monoclinic Pd$_{7}$Pt$_{5}$ (Cm) / DFT-HSE06 / calculated band gap 0.00 eV